crystal	system	method	remark	defect transition level (+4/+3) above E$_{V}$ of GaN [eV]
N_O near the Al$_{2}$O$_{3}$/GaN(0001) interface	interface 1: amorphous Al$_{2}$O$_{3}$ on the (0001) Ga-terminated face of GaN, site 1.1 Å into the Al$_{2}$O$_{3}$, bonded to 2 Al + 1 Ga	HISS	one site in one model; the glass itself may hold the carrier; includes a wider rearrangement of the stack; not converged with the cell's size; the same calculation in HSE06 missed its lab check	0.09